Relaxed structures from a DFT study of a Si vacancy near the interface of Al2O3 on Si(001)

They can include metastable forms and reference structures, such as a clean host or a free molecule. Learned potentials proposed many of the starting structures, and made any amorphous part.

A periodic cell (Al54H4O93Si103, charge -4), relaxed in r2SCAN:
254
Lattice="10.8885 0 0 0 10.8885 0 0.0498 0.3116 31.9149" pbc="T T T"
O 1.413 4.251 0.028
O 4.001 7.098 0.107
Si 5.983 10.454 0.515
Si 8.346 2.581 0.565
Si 0.205 5.306 0.557
Si 5.071 5.933 0.571
Si 10.646 0.474 0.723
Si 2.516 3.207 0.744
Si 3.017 8.259 0.744
Si 7.699 8.792 0.676
Si 1.342 6.977 1.841
Si 6.839 1.364 1.858
Si 9.519 4.174 1.894
Si 6.763 6.997 1.88
Si 9.465 9.736 1.899
Si 1.375 1.573 1.993
Si 4.06 4.357 2.023
Si 4.274 9.707 2.022
Si 5.449 2.838 3.186
Si 8.159 5.603 3.193
Si 10.859 8.321 3.197
Si 2.788 0.179 3.254
Si 8.153 0.14 3.37
Si 10.841 2.871 3.351
Si 2.655 5.673 3.354
Si 5.49 8.293 3.417
Si 6.793 4.229 4.585
Si 9.499 6.974 4.622
Si 1.347 9.696 4.585
Si 9.497 1.515 4.723
Si 4.083 1.557 4.66
Si 1.318 4.266 4.706
Si 4.043 6.98 4.727
Si 6.818 9.676 4.773
Si 10.87 0.132 6.025
Si 2.701 2.885 6.039
Si 8.119 2.892 6.034
Si 5.421 5.567 6.007
Si 10.84 5.637 6.04
Si 2.674 8.362 6.028
Si 5.403 0.174 6.058
Si 8.176 8.296 6.075
Si 1.338 1.501 7.389
Si 6.758 1.539 7.422
Si 4.052 4.243 7.403
Si 9.493 4.249 7.388
Si 6.768 6.943 7.395
Si 1.317 7.006 7.4
Si 4.028 9.704 7.413
Si 9.497 9.703 7.425
Si 10.84 2.853 8.738
Si 2.673 0.149 8.795
Si 8.091 0.159 8.805
Si 5.375 2.878 8.794
Si 2.692 5.634 8.754
Si 8.133 5.597 8.759
Si 5.397 8.319 8.77
Si 10.868 8.371 8.787
Si 1.336 4.223 10.075
Si 6.776 4.235 10.127
Si 9.478 7.006 10.096
Si 4.016 1.504 10.169
Si 9.499 1.501 10.155
Si 4.043 6.984 10.175
Si 1.319 9.706 10.211
Si 6.681 9.701 10.213
Si 10.841 5.603 11.38
Si 2.608 2.832 11.488
Si 8.096 2.845 11.489
Si 5.46 5.618 11.495
Si 8.135 8.351 11.5
Si 5.247 0.122 11.644
Si 10.873 0.219 11.585
Si 2.71 8.364 11.572
Si 4.127 4.126 12.727
Si 9.407 4.356 12.738
Si 1.306 6.902 12.771
Si 6.782 1.439 12.882
Si 6.774 7.041 12.893
Si 9.499 9.68 12.904
Si 1.334 1.543 13.006
Si 3.721 9.82 13.216
Si 2.778 5.502 13.982
Si 10.735 3.018 14.054
Si 5.438 2.801 14.21
Si 0.038 8.299 14.197
Si 5.401 8.471 14.19
Si 8.196 5.664 14.256
Si 8.137 11.011 14.344
Si 1.876 9.624 14.942
Si 1.443 4.166 15.343
Si 4.168 6.858 15.283
Si 4.189 1.245 15.444
Si 6.934 4.068 15.501
Si 9.616 1.574 15.554
Si 9.621 6.94 15.707
Si 6.738 9.632 15.799
Si 0.83 0.559 15.98
Si 2.349 2.26 16.419
Si 5.739 5.735 16.521
Si 2.724 8.11 16.563
Si 0.566 5.799 16.74
Si 5.633 0.458 17.103
Si 8.061 2.649 17.079
Si 7.996 8.055 17.066
O 1.548 7.075 17.154
O 6.862 6.745 17.423
H 0.663 10.948 17.414
O 7.05 1.34 17.581
H 4.99 5.304 17.737
O 3.57 8.732 17.792
O 2.237 2.308 18.122
O 0.512 5.04 18.211
O 8.269 3.374 18.493
O 8.46 8.665 18.497
O 5.252 0.342 18.77
Al 1.67 0.822 19.173
Al 1.214 3.591 19.159
Al 6.388 6.17 19.162
O 1.5 10.008 19.301
Al 7.031 0.864 19.434
Al 3.762 8.254 19.436
O 2.658 4.663 19.5
O 5.448 7.575 19.543
O 8.8 0.594 19.638
O 0.4 2.036 19.604
Al 1.222 6.026 19.71
O 5.638 4.702 19.756
O 7.98 5.684 19.754
O 2.283 7.455 20.002
Al 8.643 9.642 19.988
Al 7.532 3.851 20.132
O 10.73 7.17 20.097
O 6.606 2.276 20.347
O 2.954 1.009 20.447
Al 0.881 8.753 20.351
O 6.91 10.157 20.433
Al 4.495 11.008 20.422
Al 4.071 4.468 20.497
Al 9.876 1.649 20.573
O 0.471 4.618 20.582
Al 9.111 6.686 20.656
O 4.332 9.314 20.742
O 10.195 9.599 20.816
Al 6.093 8.506 21.042
O 9.091 3.184 21.12
O 8.115 8.137 21.134
O 4.203 3.059 21.555
O 6.131 6.739 21.833
O 3.473 5.496 21.94
O 5.191 0.737 21.96
O 10.642 0.952 22.008
Al 2.929 1.857 22.007
O 6.941 4.08 22.035
Al 5.878 2.499 22.058
Al 10.437 4.47 22.06
O 1.407 9.202 22.112
O 9.107 5.719 22.164
O 1.63 3.053 22.366
Al 10.68 10.052 22.499
Al 4.68 6.492 22.725
O 6.257 9.141 22.802
O 7.385 1.685 22.904
Al 8.356 3.146 22.926
Al 2.215 4.633 22.882
Al 8.247 8.463 22.926
Al 6.691 10.927 22.878
O 0.756 5.602 23.019
Al 7.213 5.634 23.027
O 10.033 8.317 23.2
O 2.25 0.856 23.301
O 3.993 7.968 23.296
O 8.397 10.246 23.251
Al 0.506 1.865 23.422
O 10.119 3.205 23.378
Al 2.452 8.784 23.417
Al 0.059 6.987 23.923
O 5.294 2.743 23.953
O 5.503 5.585 23.975
O 7.722 7.145 23.982
O 10.806 10.82 24.23
O 7.987 4.379 24.261
Al 5.02 9.181 24.279
O 3.006 4.167 24.383
O 5.75 10.845 24.507
O 1.491 7.843 24.574
Al 4.758 4.226 24.68
O 3.209 9.748 24.773
Al 9.182 10.512 24.831
Al 2.14 0.465 25.066
Al 5.081 1.438 25.079
O 1.069 2.095 25.228
O 10.277 6.173 25.339
Al 8.887 5.085 25.559
O 3.452 1.598 25.694
Al 7.429 7.689 25.651
O 5.738 8.292 25.657
O 8.565 9.079 25.695
Al 2.331 3.2 25.817
O 8.581 0.642 26.172
Al 2.036 8.479 26.18
O 7.741 6.103 26.448
O 1.44 10.258 26.445
O 4.491 4.356 26.465
O 1.861 4.946 26.503
O 5.884 2.04 26.554
O 9.887 4.238 26.786
O 3.492 7.452 26.766
Al 0.301 5.767 26.897
Al 3.392 5.716 27.052
Al 7.37 1.398 27.162
O 0.824 7.55 27.166
Al 5.201 8.12 27.419
Al 8.239 9.777 27.358
O 2.731 2.924 27.731
Al 4.728 2.886 27.669
O 7.281 8.302 27.681
Al 0.426 10.872 27.773
O 9.942 9.739 27.948
Al 9.693 2.998 27.98
O 7.975 2.679 28.157
Al 7.635 6.6 28.173
O 7.062 10.915 28.202
O 10.622 1.534 28.328
O 5.675 6.562 28.276
O 4.71 9.453 28.36
O 9.464 6.892 28.508
Al 10.66 8.149 28.467
O 0.544 5.253 28.662
O 4.432 1.377 28.761
O 3.33 5.296 28.836
O 5.614 3.803 28.94
Al 1.917 4.212 28.914
Al 2.7 1.566 28.953
O 1.812 10.958 28.952
Al 5.46 10.778 29.131
O 7.972 5.247 29.298
Al 5.011 5.422 29.435
Al 7.297 3.654 29.531
Al 9.835 5.426 29.62
O 9.925 3.549 29.652
O 1.64 2.707 29.892
O 0.567 8.626 29.864
Al 10.835 2.099 30.219
Al 1.389 9.976 30.419
O 5.686 10.937 30.843
O 0.391 0.46 31.047
O 7.539 3.156 31.135
O 5.502 5.569 31.058
O 10.301 6.034 31.163
H 8.154 8.695 31.203
O 2.639 9.598 31.483
H 3.379 2.906 31.563
O 9.777 2.026 31.817

A periodic cell (Al54H4O93Si103, charge -2), relaxed in r2SCAN:
254
Lattice="10.8885 0 0 0 10.8885 0 0.0498 0.3116 31.9149" pbc="T T T"
O 1.376 4.171 0.105
O 3.967 7.055 0.141
Si 5.955 10.392 0.52
Si 8.321 2.555 0.557
Si 0.183 5.252 0.572
Si 5.05 5.887 0.557
Si 10.65 0.428 0.69
Si 7.676 8.716 0.683
Si 2.499 3.128 0.756
Si 2.986 8.216 0.769
Si 6.819 1.304 1.86
Si 9.497 4.13 1.915
Si 1.327 6.917 1.857
Si 6.737 6.931 1.891
Si 9.448 9.667 1.897
Si 1.364 1.501 2.02
Si 4.055 4.296 2.01
Si 4.262 9.639 2.045
Si 5.457 2.79 3.191
Si 8.134 5.543 3.216
Si 10.858 8.273 3.214
Si 2.777 0.101 3.288
Si 8.151 0.093 3.377
Si 10.822 2.812 3.374
Si 2.654 5.605 3.355
Si 5.474 8.221 3.43
Si 4.095 1.488 4.648
Si 6.789 4.163 4.6
Si 9.493 6.913 4.611
Si 1.35 9.62 4.61
Si 9.498 1.449 4.74
Si 1.322 4.197 4.694
Si 4.038 6.901 4.736
Si 6.824 9.596 4.749
Si 5.423 0.1 6.042
Si 10.888 0.067 6.031
Si 2.706 2.818 6.026
Si 8.118 2.832 6.044
Si 5.424 5.498 6.019
Si 10.845 5.563 6.026
Si 2.67 8.275 6.046
Si 8.175 8.23 6.07
Si 1.353 1.435 7.398
Si 6.774 1.457 7.422
Si 4.066 4.158 7.402
Si 9.492 4.191 7.396
Si 1.314 6.911 7.42
Si 6.785 6.86 7.405
Si 4.047 9.617 7.401
Si 9.53 9.604 7.414
Si 10.855 2.805 8.741
Si 5.397 2.793 8.787
Si 2.714 5.541 8.75
Si 8.145 5.521 8.793
Si 5.413 8.236 8.756
Si 10.839 8.251 8.807
Si 2.687 10.949 8.781
Si 8.149 10.964 8.768
Si 4.056 1.394 10.143
Si 9.505 1.442 10.141
Si 1.329 4.179 10.085
Si 6.775 4.153 10.136
Si 6.782 9.591 10.127
Si 4.079 6.874 10.155
Si 9.461 6.915 10.186
Si 1.327 9.584 10.166
Si 2.675 2.792 11.424
Si 8.104 2.774 11.507
Si 5.483 5.534 11.53
Si 10.891 5.56 11.47
Si 2.698 8.222 11.513
Si 5.41 10.9 11.511
Si 10.84 10.95 11.524
Si 8.041 8.227 11.587
Si 4.059 4.126 12.746
Si 1.32 1.476 12.826
Si 9.466 4.229 12.765
Si 6.764 1.37 12.899
Si 1.408 6.808 12.903
Si 4.13 9.468 12.889
Si 9.44 9.599 12.906
Si 6.675 6.921 13.09
Si 2.784 10.962 14.047
Si 10.77 2.87 14.099
Si 5.383 2.79 14.172
Si 2.985 5.556 14.21
Si 10.865 8.227 14.186
Si 8.229 5.526 14.299
Si 8.059 10.909 14.365
Si 5.063 7.971 14.761
Si 1.473 4.106 15.284
Si 1.407 9.648 15.38
Si 6.709 4.17 15.544
Si 4.082 1.374 15.582
Si 9.427 1.584 15.562
Si 9.658 6.889 15.738
Si 6.657 9.522 15.807
Si 5.657 6.157 16.264
Si 2.983 8.182 16.331
Si 0.428 0.566 16.473
Si 2.152 2.237 16.556
Si 0.737 5.81 16.655
O 1.962 6.923 16.774
Si 7.868 2.723 17.05
Si 5.589 0.338 17.14
Si 8.036 8.057 17.093
H 4.593 5.912 17.291
O 6.921 6.74 17.421
O 6.934 1.352 17.553
O 3.733 8.679 17.678
H 0.127 0.319 17.915
O 2.239 2.378 18.228
O 0.659 5.164 18.174
O 8.209 3.391 18.459
O 8.544 8.68 18.5
O 5.197 0.321 18.783
Al 6.448 6.214 19.124
Al 1.206 3.655 19.227
Al 1.691 0.883 19.289
O 1.618 10.054 19.273
Al 7.026 0.889 19.433
Al 3.822 8.281 19.363
O 5.514 7.618 19.521
O 8.801 0.643 19.628
O 2.643 4.694 19.601
O 5.63 4.753 19.615
O 0.423 2.088 19.718
Al 1.248 6.081 19.723
O 8.014 5.711 19.761
O 2.317 7.508 19.903
Al 8.681 9.682 19.983
Al 7.536 3.88 20.114
O 10.77 7.241 20.108
O 6.594 2.305 20.331
Al 0.939 8.812 20.326
O 6.928 10.175 20.386
O 2.986 1.048 20.507
Al 4.12 4.524 20.486
O 0.379 4.694 20.525
Al 4.498 11.008 20.465
Al 9.863 1.668 20.618
Al 9.146 6.73 20.649
O 4.349 9.308 20.73
O 10.258 9.693 20.788
Al 6.125 8.539 21.024
O 9.076 3.209 21.11
O 8.162 8.191 21.128
O 4.25 3.12 21.554
O 6.169 6.776 21.824
O 3.519 5.556 21.942
O 5.222 0.758 21.977
Al 2.975 1.942 22.026
O 6.939 4.12 22.009
O 10.606 0.992 22.088
Al 5.902 2.523 22.054
Al 10.447 4.545 22.052
O 1.45 9.223 22.095
O 9.114 5.77 22.168
O 1.661 3.148 22.326
Al 10.728 10.07 22.511
Al 4.728 6.534 22.729
O 6.297 9.179 22.792
O 7.407 1.724 22.901
Al 8.373 3.187 22.904
Al 2.255 4.712 22.879
Al 8.26 8.502 22.925
Al 6.724 10.965 22.922
O 0.786 5.667 22.973
Al 7.242 5.669 23.011
O 10.053 8.343 23.176
O 2.23 0.949 23.279
O 4.027 7.997 23.307
O 8.431 10.278 23.301
Al 0.553 1.991 23.379
O 10.144 3.293 23.353
Al 2.47 8.781 23.413
Al 0.065 7.014 23.912
O 5.285 2.756 23.952
O 5.531 5.611 23.976
O 7.744 7.176 23.981
O 7.992 4.401 24.245
Al 5.033 9.21 24.279
O 10.916 10.718 24.285
O 3.011 4.216 24.396
O 5.763 10.864 24.521
O 1.508 7.841 24.573
Al 4.778 4.251 24.673
O 3.193 9.785 24.739
Al 9.263 10.48 24.864
Al 2.05 0.447 25.018
Al 5.043 1.443 25.069
O 1.028 2.134 25.205
O 10.306 6.159 25.32
Al 8.896 5.094 25.544
Al 7.446 7.702 25.648
O 3.406 1.59 25.652
O 5.757 8.321 25.66
O 8.618 9.058 25.731
Al 2.343 3.176 25.789
O 8.622 0.621 26.194
Al 2.035 8.479 26.183
O 7.766 6.119 26.447
O 5.871 2.017 26.547
O 4.521 4.362 26.461
O 1.456 10.25 26.478
O 1.873 4.905 26.581
O 9.881 4.242 26.788
O 3.5 7.458 26.754
Al 0.3 5.761 26.891
Al 3.428 5.722 27.039
Al 7.37 1.379 27.138
O 0.822 7.537 27.169
Al 5.218 8.13 27.418
Al 8.26 9.771 27.377
O 2.773 2.889 27.706
Al 4.745 2.882 27.664
O 7.279 8.309 27.7
Al 0.437 10.868 27.784
Al 9.685 2.991 27.971
O 9.959 9.739 27.998
O 7.972 2.661 28.146
Al 7.64 6.604 28.173
O 7.069 10.912 28.207
O 10.641 1.54 28.329
O 5.681 6.557 28.267
O 4.705 9.438 28.386
Al 10.673 8.139 28.483
O 9.453 6.908 28.555
O 0.515 5.241 28.668
O 4.457 1.372 28.784
Al 1.921 4.211 28.78
O 3.338 5.292 28.819
Al 2.726 1.566 28.947
O 5.622 3.793 28.942
O 1.825 10.963 28.976
Al 5.473 10.768 29.125
O 7.971 5.234 29.296
Al 5.015 5.41 29.413
Al 7.306 3.638 29.517
Al 9.826 5.417 29.622
O 9.897 3.52 29.672
O 1.653 2.734 29.854
O 0.605 8.589 29.881
Al 10.867 2.101 30.179
Al 1.41 9.956 30.407
O 5.688 10.891 30.856
O 0.389 0.45 31.04
O 5.49 5.553 31.047
O 7.516 3.146 31.144
O 10.284 5.989 31.189
H 8.131 8.636 31.212
H 3.339 2.786 31.589
O 2.582 9.604 31.57
O 9.753 1.98 31.889

A periodic cell (Al54H4O93Si103, charge -1, net moment 1 μB), relaxed in r2SCAN:
254
Lattice="10.8885 0 0 0 10.8885 0 0.0498 0.3116 31.9149" pbc="T T T"
O 1.401 4.164 0.114
O 3.993 7.048 0.149
Si 5.982 10.38 0.518
Si 8.339 2.548 0.558
Si 0.206 5.241 0.573
Si 5.074 5.877 0.554
Si 10.672 0.423 0.686
Si 2.526 3.117 0.748
Si 7.708 8.705 0.675
Si 3.008 8.208 0.771
Si 6.846 1.289 1.862
Si 9.525 4.116 1.918
Si 1.357 6.901 1.859
Si 6.771 6.918 1.88
Si 9.478 9.654 1.893
Si 1.394 1.488 2.014
Si 4.083 4.281 2.006
Si 4.294 9.623 2.046
Si 5.486 2.776 3.187
Si 8.165 5.532 3.212
Si 10.889 8.26 3.209
Si 2.809 0.087 3.282
Si 8.184 0.078 3.374
Si 10.857 2.798 3.37
Si 2.688 5.589 3.354
Si 5.515 8.204 3.425
Si 4.128 1.471 4.642
Si 6.822 4.146 4.593
Si 9.529 6.897 4.606
Si 1.386 9.602 4.603
Si 9.535 1.432 4.733
Si 1.358 4.179 4.691
Si 4.085 6.879 4.73
Si 6.864 9.579 4.749
Si 5.461 0.085 6.035
Si 2.741 2.798 6.021
Si 8.156 2.817 6.03
Si 5.465 5.473 6.021
Si 10.88 5.544 6.019
Si 2.717 8.257 6.03
Si 0.039 10.939 6.023
Si 8.22 8.213 6.069
Si 1.389 1.417 7.393
Si 6.819 1.44 7.409
Si 4.105 4.126 7.403
Si 9.529 4.17 7.387
Si 6.832 6.838 7.399
Si 1.373 6.885 7.397
Si 4.088 9.598 7.391
Si 9.582 9.586 7.411
Si 10.885 2.782 8.734
Si 2.746 5.505 8.744
Si 5.455 8.213 8.739
Si 5.445 2.767 8.789
Si 8.196 5.505 8.79
Si 0.036 8.236 8.783
Si 2.729 10.93 8.77
Si 8.195 10.952 8.752
Si 4.095 1.363 10.141
Si 9.541 1.421 10.14
Si 1.357 4.148 10.087
Si 6.821 4.137 10.133
Si 4.116 6.845 10.131
Si 9.564 6.894 10.146
Si 6.826 9.575 10.1
Si 1.383 9.576 10.172
Si 2.691 2.744 11.415
Si 8.143 2.756 11.502
Si 0.048 5.53 11.489
Si 5.511 5.516 11.516
Si 2.753 8.181 11.509
Si 8.183 8.249 11.494
Si 5.463 10.872 11.511
Si 10.886 10.933 11.526
Si 4.107 4.052 12.717
Si 9.497 4.2 12.778
Si 6.803 1.349 12.886
Si 1.377 1.414 12.853
Si 1.437 6.833 12.923
Si 6.896 6.894 12.918
Si 4.162 9.442 12.899
Si 9.499 9.593 12.918
Si 10.809 2.843 14.091
Si 2.803 10.882 14.127
Si 5.405 2.743 14.163
Si 2.897 5.396 14.172
Si 10.863 8.186 14.223
Si 8.227 5.505 14.291
Si 5.508 8.132 14.404
Si 8.115 10.939 14.351
Si 1.406 4.087 15.402
Si 1.294 9.691 15.435
Si 6.499 4.358 15.477
Si 4.708 6.155 15.516
Si 4.043 1.381 15.593
Si 9.345 1.703 15.552
Si 9.579 6.878 15.739
Si 6.767 9.582 15.84
Si 0.292 0.629 16.511
Si 2.106 2.205 16.621
Si 2.604 8.154 16.597
Si 0.514 5.736 16.773
H 4.308 6.258 16.946
Si 7.706 2.875 17.026
Si 5.561 0.38 17.133
O 1.612 6.939 17.115
Si 8.03 8.045 17.157
O 6.876 1.43 17.508
O 7.027 6.799 17.453
O 3.608 8.661 17.733
H 10.9 0.27 17.924
O 0.464 5.01 18.241
O 2.252 2.325 18.275
O 8.127 3.475 18.429
O 8.617 8.794 18.468
O 5.189 0.321 18.763
Al 6.456 6.232 19.016
Al 1.192 3.633 19.286
O 1.555 10.045 19.26
Al 1.685 0.861 19.36
Al 7.024 0.919 19.431
Al 3.812 8.253 19.424
O 2.634 4.724 19.51
O 5.603 4.783 19.548
O 5.49 7.603 19.521
O 8.791 0.681 19.63
O 0.415 2.073 19.746
Al 1.229 6.077 19.728
O 7.979 5.727 19.794
O 2.294 7.506 19.957
Al 8.675 9.717 19.987
Al 7.497 3.928 20.124
O 10.74 7.229 20.093
O 6.575 2.332 20.316
Al 0.906 8.807 20.347
Al 4.103 4.543 20.441
O 6.905 10.201 20.367
O 2.994 1.01 20.539
Al 4.524 11.001 20.476
Al 9.844 1.688 20.648
O 0.46 4.692 20.617
Al 9.112 6.746 20.66
O 4.351 9.308 20.749
O 10.239 9.702 20.811
Al 6.13 8.524 21.028
O 9.057 3.236 21.097
O 8.14 8.217 21.123
O 4.243 3.131 21.508
O 6.155 6.794 21.843
O 3.501 5.556 21.915
O 5.21 0.779 21.988
Al 5.89 2.546 22.048
O 6.917 4.141 22.007
O 10.594 1 22.106
Al 3.012 1.926 22.055
Al 10.441 4.588 22.096
O 1.435 9.228 22.104
O 9.104 5.793 22.18
O 1.693 3.128 22.352
Al 10.716 10.077 22.533
Al 4.704 6.536 22.724
O 6.296 9.198 22.79
O 7.398 1.743 22.889
Al 8.365 3.207 22.898
Al 2.247 4.715 22.877
Al 8.243 8.519 22.934
Al 6.72 10.983 22.94
O 0.782 5.678 23.017
Al 7.219 5.688 23.023
O 10.037 8.35 23.183
O 2.234 0.929 23.289
O 10.14 3.303 23.346
O 4.016 8.003 23.308
O 8.426 10.295 23.315
Al 0.561 2 23.383
Al 2.462 8.795 23.423
O 5.258 2.762 23.939
Al 0.056 7.034 23.938
O 5.513 5.617 23.974
O 7.731 7.191 23.99
O 7.985 4.414 24.243
Al 5.028 9.213 24.286
O 10.915 10.716 24.299
O 3.003 4.239 24.404
O 5.759 10.873 24.527
O 1.498 7.862 24.587
Al 4.768 4.259 24.677
O 3.197 9.786 24.756
Al 9.263 10.488 24.878
Al 2.049 0.45 25.028
Al 5.038 1.452 25.07
O 1.027 2.14 25.204
O 10.294 6.173 25.34
Al 8.888 5.099 25.553
O 3.404 1.599 25.655
Al 7.443 7.711 25.661
O 5.755 8.331 25.67
O 8.617 9.066 25.743
Al 2.34 3.183 25.791
O 8.629 0.632 26.207
Al 2.038 8.486 26.195
O 5.874 2.027 26.543
O 4.521 4.367 26.466
O 7.759 6.123 26.456
O 1.458 10.257 26.488
O 1.868 4.904 26.601
O 9.874 4.244 26.795
O 3.501 7.462 26.762
Al 0.294 5.768 26.903
Al 3.427 5.727 27.044
Al 7.369 1.383 27.142
O 0.826 7.542 27.184
Al 5.217 8.133 27.428
Al 8.263 9.773 27.391
O 2.778 2.889 27.707
Al 4.748 2.886 27.665
O 7.281 8.312 27.711
Al 0.438 10.87 27.791
Al 9.683 2.992 27.977
O 9.962 9.742 28.016
O 7.971 2.659 28.159
Al 7.641 6.606 28.183
O 7.068 10.914 28.211
O 10.648 1.544 28.334
O 5.684 6.561 28.277
O 4.703 9.435 28.405
Al 10.677 8.14 28.498
O 9.455 6.911 28.57
O 0.513 5.242 28.679
O 4.464 1.372 28.788
Al 1.923 4.214 28.768
O 3.341 5.293 28.825
Al 2.733 1.567 28.945
O 5.625 3.791 28.948
O 1.831 10.962 28.982
Al 5.476 10.769 29.128
O 7.974 5.234 29.308
Al 5.017 5.408 29.413
Al 7.307 3.638 29.526
Al 9.827 5.415 29.63
O 9.9 3.516 29.682
O 1.664 2.737 29.857
O 0.611 8.583 29.9
Al 10.881 2.1 30.169
Al 1.427 9.951 30.407
O 5.703 10.888 30.862
O 0.405 0.448 31.042
O 5.504 5.54 31.048
O 7.524 3.147 31.157
O 10.295 5.979 31.203
H 8.168 8.627 31.206
H 3.366 2.777 31.581
O 2.591 9.601 31.585
O 9.767 1.972 31.902
